First-principles data

Q: What does r²SCAN with HSE06 band edges give for Mg on La's site in La2O2Se (P-3m1) (remark: further charges may be stable)?
A: The ZPL of the conduction-band-to-defect transition (initial charge state 0) is 2.82 eV, the reorganization energy for electron capture by the q = 0 defect is 0.45 eV, the mean phonon energy Eph for capture of an electron by the 0 charge state is 30 meV, the lower bound on the Huang–Rhys factor S for electron capture in charge state 0 is 15.3, the classical barrier for electron capture by multiphonon emission at a center of charge 0 is 3.09 eV and the free-to-bound emission peak (radiative electron capture, initial q = 0) is 2.37 eV.

Task: estimate the DFT-r2SCAN result for a neutral B vacancy in Zn4B6O13 (I-43m) (B-rich).
Answer: formation energy before relaxation 12.38 eV and total magnetic moment change ΔM 1 μ_B

Q: What does DFT-HSE06 give for a missing La atom in LaSb3O9 (#63)?
A: The (-/3-) level relative to the valence band maximum is 1.21 eV and the (-/3-) level's depth below the conduction band minimum is 2.30 eV.

Task: estimate the DFT-HSE06 result for a S dopant on an O site next to a N dopant on an O site in α-quartz SiO2 (#154) (remark: the host may rearrange around N_O–S_O(+3); N_O–S_O(+3) may not be converged; the host may rearrange around N_O–S_O(+2)).
Answer: (3+/2+) level relative to the valence band maximum 0.14 eV and (3+/2+) level's depth below the conduction band minimum 7.65 eV

Q: What does DFT-HSE06 give for the (10-1) facet of ZnNi9O10 (#2) (terminated by 2 O (out of Ni2O2) over 2 Ni (out of Ni2O2), Ni2O2 and ZnNiO2, from the bulk band edges)?
A: The electron affinity χ is 3.5 eV.

Task: estimate the r²SCAN with HSE06 band edges result for a missing Cu atom in CaCuAs (#194) (remark: Its formation energy is below zero at every Fermi level, so either the crystal takes up this defect in bulk, or a competing phase that would limit it isn't listed).
Answer: (0/-) level relative to the valence band maximum 0.01 eV and (0/-) level's depth below the conduction band minimum 0.51 eV

Task: estimate the DFT-r2SCAN result for the (100) facet of NaCl-type HfC (terminated by HfC over HfC).
Answer: isotropic part of the surface stress tensor (positive for tension) 3.4 N/m

Q: What does DFT-r2SCAN give for the (12-1) facet of Y11Nb3O24 (#1) (terminated by O over O, O and 5 O, from the bulk band edges)?
A: The electron affinity χ is 2.6 eV.

Q: What does DFT-r2SCAN give for the (010) surface of fergusonite LuNbO4 (C2/c) (ending in 2 O over Lu)?
A: The isotropic part of the surface stress tensor (positive for tension) is 1.4 N/m.

Task: estimate the r²SCAN with HSE06 band edges result for a N dopant on an O site in SnTe3O8 (#206) (16c site (0.17, 0.17, 0.17)).
Answer: (3+/2+) level relative to the valence band maximum 1.53 eV and (3+/2+) level's depth below the conduction band minimum 3.12 eV

Q: What does r²SCAN+rVV10 with HSE06 band edges give for a F dopant on a S site in WMoS4 (#35) (4e Wyckoff site, (x, y, z) = (0, 0.12, 0.33))?
A: The number of singly occupied orbitals in the +1 charge state is 0.00, the number of singly occupied orbitals in the 0 charge state is 1 and the number of singly occupied orbitals in the -1 charge state is 0.00.

Task: estimate the DFT-r2SCAN result for the (110) facet of Cs3MgH5 (#140) (terminated by a half-occupied layer of Cs2H2 over Cs).
Answer: surface energy γ 0.3 J/m²

Task: estimate the r²SCAN+rVV10 with HSE06 band edges result for interstitial Ti in α-TiNI (Pmmn) (remark: further charges may be stable).
Answer: (4+/3+) level relative to the valence band maximum 0.46 eV, (4+/3+) level's depth below the conduction band minimum 0.08 eV, (3+/2+) level relative to the valence band maximum 0.50 eV, (3+/2+) level's depth below the conduction band minimum 0.05 eV, (2+/+) level relative to the valence band maximum 0.52 eV and (2+/+) level's depth below the conduction band minimum 0.02 eV

Q: What does DFT-r2SCAN give for the (0001) facet of Sn4P3 (#166) (terminated by Sn over P)?
A: The isotropic part of the surface stress tensor (positive for tension) is 1.5 N/m.

Q: What does DFT-HSE06 give for the (20-1) facet of C10H14N2O8P2Zn2 (#14) (terminated by H (out of C2H) over O (out of CH2O2), H (out of HNO), P (out of CP), HO (out of ZnCH3O), ZnCH2 (out of ZnCH3O), C (out of CP), NO (out of HNO), CH2O (out of CH2O2), C2H, 2 C (out of C2H) and CH2O2, from the bulk band edges)?
A: The electron affinity χ is 3.5 eV.

Task: estimate the r²SCAN with HSE06 band edges result for a Ge dopant on an As site in marrite (AgPbAsS3) (at the chemical potential limit most favorable to the defect) (remark: further charges may be stable).
Answer: defect formation energy E^f for a mid-gap Fermi level 0.75 eV

Q: What does r²SCAN+U give for Ba3Mn2O8 (R-3m)?
A: The distance between the nearest manganese and oxygen atoms is 1.67 angstrom and the distance between the nearest barium and oxygen atoms is 2.62 angstrom.

Q: What does r²SCAN+rVV10 with HSE06 band edges give for an As dopant on a S site in Al4(P2S6)3 (#5) (4c site (0.08, 0.18, 0.23))?
A: The emission FWHM at room temperature for electron capture in charge state 0 is 0.46 eV.

Q: What does DFT-r2SCAN give for the (101) surface of Mg5Rh4Au (P4/mmm) (ending in MgRh over MgRh and MgAu)?
A: The isotropic part of the surface stress tensor (positive for tension) is 1.2 N/m.

Q: What does r²SCAN+U give for the (0001) facet of WMoF6 (#148) (terminated by a half-occupied layer of Mo over 3 F, from the bulk band edges)?
A: The electron affinity χ is 2.8 eV.

Task: estimate the DFT-r2SCAN result for the (30-1) facet of Cu2MgSiSe2S2 (#5) (terminated by CuSeS over MgSi).
Answer: calculated surface bandgap Eg 0.56 eV

Q: What does DFT-r2SCAN give for a substitutionally disordered alloy of Ta0.767Zr0.233C (#225)?
A: The mean atomic volume is 12 A^3/atom.

Task: estimate the DFT-r2SCAN result for the (010) facet of AgCu3F9 (#11) (terminated by AgF3 over 3 F and, on the other side, terminated by 3 F over 3 Cu).
Answer: γ_avg 0.49 J/m² and tensile surface stress averaged over both faces and all in-plane directions 0.5 N/m

Q: What does r²SCAN with HSE06 band edges give for an O dopant on a P site in ZnSiAsP (#9) (at the chemical potential limit most favorable to the defect)?
A: The formation energy E_f of the defect with charge +1 for a Fermi level at the top of the valence band is 1.34 eV, the formation energy E_f of the defect with charge 0 for a Fermi level at the top of the valence band is 2.74 eV and the formation energy E_f of the defect with charge -1 for a Fermi level at the top of the valence band is 3.67 eV.

Task: estimate the DFT-HSE06 result for a Li dopant on a Zn site in Ba2ZnBi2 (#72).
Answer: (0/-) level relative to the valence band maximum 0.01 eV and (0/-) level's depth below the conduction band minimum 0.54 eV

Q: What does DFT-r2SCAN give for the (01-12) facet of Ba2SrTeO6 (#148) (terminated by 2 O over SrTe, from the bulk band edges)?
A: The valence band maximum below the vacuum level is 5.2 eV.

Q: What does DFT-r2SCAN give for Zn-vacancy-assisted migration of Zn-site Sc in zinc-blende ZnTe (-1 charge state)?
A: The Em (3D) is 1.35 eV and the max. ETS over solute jumps is 0.82 eV.

Task: estimate the r²SCAN+rVV10 result for the (10-11) facet of RbGdS2 (#166) (terminated by a half-occupied layer of Rb over S).
Answer: surface energy γ 0.7 J/m²

Task: estimate the DFT-r2SCAN result for the (100) surface of A15 V3Ir (Pm-3n) (ending in half a plane of V over V2Ir).
Answer: perpendicular relaxation of the outermost vanadium atoms away from the slab's central plane -0.17 angstrom

Task: estimate the r²SCAN with HSE06 band edges result for a F dopant on an O site in Ca4Nb2O9 (#14) (4e Wyckoff site, (x, y, z) = (0.17, 0.17, 0.55)) (remark: further charges may be stable).
Answer: free-to-bound emission linewidth at room temperature (hole capture in charge state 0) 0.70 eV

Task: estimate the r²SCAN with HSE06 band edges result for a missing Ag atom in AgCuGeSe3 (#9) (at the chemical potential limit most favorable to the defect).
Answer: formation energy E_f of the defect with charge 0 for a Fermi level at the top of the valence band 0.61 eV and formation energy E_f of the defect with charge -1 for a Fermi level at the top of the valence band 0.77 eV

Q: What does DFT-r2SCAN give for the (1-10) facet of SrRhF6 (#2) (terminated by F over F and F, from the bulk band edges)?
A: The valence band maximum below the vacuum level is 8.1 eV.